half-Heusler TiCoAs by r2SCAN shifted to the HSE06 gap → direct-transition absorption coefficient α(589 nm) 0.00 per μm, η_max of an ideal 0.5 μm thick solar cell (direct transitions only) 5.2 %
pyrite platinum diphosphide by r2SCAN shifted to the HSE06 gap → direct-transition absorption coefficient α(589 nm) 0.00 per μm, η_max of an ideal 0.5 μm thick solar cell (direct transitions only) 15.3 %
cubic K8SnSb4 (Fd-3m) by r2SCAN+rVV10 shifted to the HSE06 gap → direct-transition absorption coefficient α(589 nm) 7.5 per μm, η_max of an ideal 0.5 μm thick solar cell (direct transitions only) 26.7 %
cubic CsRb3O2 (Pn-3m) by r2SCAN+rVV10 shifted to the HSE06 gap → direct-transition absorption coefficient α(589 nm) 0.00 per μm, η_max of an ideal 0.5 μm thick solar cell (direct transitions only) 1.1 %
cubic Cs2CaPuI6 (Fm-3m) by r2SCAN+rVV10 shifted to the HSE06 gap → direct-transition absorption coefficient α(589 nm) 4.7 per μm, η_max of an ideal 0.5 μm thick solar cell (direct transitions only) 28.5 %
Co5FeS8 (F-43m) by r2SCAN shifted to the HSE06 gap → direct-transition absorption coefficient α(589 nm) 18 per μm, η_max of an ideal 0.5 μm thick solar cell (direct transitions only) 14.3 %
cubic Ba2GaSbO6 (Fm-3m) by r2SCAN shifted to the HSE06 gap → direct-transition absorption coefficient α(589 nm) 0.00 per μm, η_max of an ideal 0.5 μm thick solar cell (direct transitions only) 9.4 %
cubic Cs2SbBr6Cl (Fm-3m) by r2SCAN+rVV10 shifted to the HSE06 gap → direct-transition absorption coefficient α(589 nm) 46 per μm, η_max of an ideal 0.5 μm thick solar cell (direct transitions only) 11.9 %
cubic Cd2Fe2O7 (Fd-3m) by r2SCAN+U shifted to the HSE06 gap → direct-transition absorption coefficient α(589 nm) 23 per μm, η_max of an ideal 0.5 μm thick solar cell (direct transitions only) 28.0 %
cubic Si3As4 (P-43m) by r2SCAN shifted to the HSE06 gap → direct-transition absorption coefficient α(589 nm) 12 per μm, η_max of an ideal 0.5 μm thick solar cell (direct transitions only) 22.5 %
cubic La3In5S12 (Ia-3d) by r2SCAN+rVV10 shifted to the HSE06 gap → direct-transition absorption coefficient α(589 nm) 0.00 per μm, η_max of an ideal 0.5 μm thick solar cell (direct transitions only) 9.0 %
cubic Hg3BeTe4 (P-43m) by r2SCAN+rVV10 shifted to the HSE06 gap → direct-transition absorption coefficient α(589 nm) 12 per μm, η_max of an ideal 0.5 μm thick solar cell (direct transitions only) 28.9 %
Tl6CdI2Br6 (Fm-3m) by r2SCAN shifted to the HSE06 gap with spin–orbit coupling → direct-transition absorption coefficient α(589 nm) 0.00 per μm, η_max of an ideal 0.5 μm thick solar cell (direct transitions only) 9.5 %
half-Heusler HfIrSb (F-43m) by r2SCAN shifted to the HSE06 gap → direct-transition absorption coefficient α(589 nm) 4.4 per μm, η_max of an ideal 0.5 μm thick solar cell (direct transitions only) 27.1 %
cubic MgNbRuIn (F-43m) by r2SCAN shifted to the HSE06 gap → direct-transition absorption coefficient α(589 nm) 96 per μm, η_max of an ideal 0.5 μm thick solar cell (direct transitions only) 19.0 %
cubic Pb2Ac2O7 (Fd-3m) by r2SCAN shifted to the HSE06 gap → direct-transition absorption coefficient α(589 nm) 0.011 per μm, η_max of an ideal 0.5 μm thick solar cell (direct transitions only) 10.2 %
cubic TlPd3O4 (Fm-3m) by r2SCAN shifted to the HSE06 gap with spin–orbit coupling → direct-transition absorption coefficient α(589 nm) 0.00 per μm, η_max of an ideal 0.5 μm thick solar cell (direct transitions only) 14.7 %
SrPo (Fm-3m) by r2SCAN shifted to the HSE06 gap with spin–orbit coupling → direct-transition absorption coefficient α(589 nm) 3.4 per μm, η_max of an ideal 0.5 μm thick solar cell (direct transitions only) 21.6 %
Cs2NaVBr6 (Fm-3m) by r2SCAN+U+rVV10 shifted to the HSE06 gap → direct-transition absorption coefficient α(589 nm) 0.00 per μm, η_max of an ideal 0.5 μm thick solar cell (direct transitions only) 7.4 %
cubic Cs2PbGeBr6 (Fm-3m) by r2SCAN shifted to the HSE06 gap with spin–orbit coupling → direct-transition absorption coefficient α(589 nm) 9.8 per μm, η_max of an ideal 0.5 μm thick solar cell (direct transitions only) 20.0 %
cubic Ra2CrPuO6 (Fm-3m) by r2SCAN+U shifted to the HSE06 gap → direct-transition absorption coefficient α(589 nm) 0.00 per μm, η_max of an ideal 0.5 μm thick solar cell (direct transitions only) 2.6 %
cubic YCu4Co3O12 (Im-3) by r2SCAN+U shifted to the HSE06 gap → direct-transition absorption coefficient α(589 nm) 0.00 per μm, η_max of an ideal 0.5 μm thick solar cell (direct transitions only) 16.5 %
CuAl5Te8 (F-43m) by r2SCAN shifted to the HSE06 gap with spin–orbit coupling → direct-transition absorption coefficient α(589 nm) 5.4 per μm, η_max of an ideal 0.5 μm thick solar cell (direct transitions only) 19.6 %
cubic Y2Ni2O7 (Fd-3m) by r2SCAN+U shifted to the HSE06 gap → direct-transition absorption coefficient α(589 nm) 7.9 per μm, η_max of an ideal 0.5 μm thick solar cell (direct transitions only) 26.1 %
cubic lead(IV) sulfide (Pa-3) by r2SCAN shifted to the HSE06 gap with spin–orbit coupling → direct-transition absorption coefficient α(589 nm) 19 per μm, η_max of an ideal 0.5 μm thick solar cell (direct transitions only) 28.4 %
bismuth platinate pyrochlore by r2SCAN shifted to the HSE06 gap → direct-transition absorption coefficient α(589 nm) 0.00 per μm, η_max of an ideal 0.5 μm thick solar cell (direct transitions only) 11.6 %
cubic La4CuAl3O12 (Im-3m) by r2SCAN shifted to the HSE06 gap → direct-transition absorption coefficient α(589 nm) 0.00 per μm, η_max of an ideal 0.5 μm thick solar cell (direct transitions only) 7.7 %
cubic Sr8ON4 (F-43m) by r2SCAN+rVV10 shifted to the HSE06 gap → direct-transition absorption coefficient α(589 nm) 4.4 per μm, η_max of an ideal 0.5 μm thick solar cell (direct transitions only) 23.3 %
cubic VRuAs (F-43m) by r2SCAN shifted to the HSE06 gap → direct-transition absorption coefficient α(589 nm) 61 per μm, η_max of an ideal 0.5 μm thick solar cell (direct transitions only) 12.6 %
Sr2AuSb (Fm-3m) by r2SCAN+rVV10 shifted to the HSE06 gap → direct-transition absorption coefficient α(589 nm) 43 per μm, η_max of an ideal 0.5 μm thick solar cell (direct transitions only) 25.4 %
cubic Rb2TiAt6 (Fm-3m) by r2SCAN shifted to the HSE06 gap with spin–orbit coupling → direct-transition absorption coefficient α(589 nm) 14 per μm, η_max of an ideal 0.5 μm thick solar cell (direct transitions only) 31.2 %
cubic WSI (F-43m) by r2SCAN shifted to the HSE06 gap → direct-transition absorption coefficient α(589 nm) 0.25 per μm, η_max of an ideal 0.5 μm thick solar cell (direct transitions only) 15.9 %